Calculated properties

compound	case	method	remark	core-level C 1s binding-energy shift (relative to C bonded to 2 H, C and Zn in gaseous ZnEt2, after adding the adsorbate-free surface's work function) [eV]
O(2×2)/Ru(0001) surface with hcp-site O at 1/4 ML coverage	C atom (in C2H5Zn; bonded to 2 H, C and Zn) of reacted ZnEt2 (split into C2H5Zn (on Ru) and C2H5 (on Ru)), at a coverage of 0.57/nm²	RPBE ΔSCF on r²SCAN+rVV10 geometries	not checked against measurements; other products may be lower	-1.22